DFT results

Experimentally, the (110) surface of InP (F-43m) has an ionisation energy of 5.69 eV (zincblende, (110) face, 300 K, photoemission). We ran PBEsol+D3 on indium(III) phosphide(110) surface (4.2 Å thick) and found that its ionization potential (IP) is 5.40 eV.
We ran GGA-PBE on 3C-carborundum(110) surface (F-43m) (H-terminated 9.3 Å slab) and found that its surface energy referenced to the bulk and molecular H2 is -0.081 J m⁻².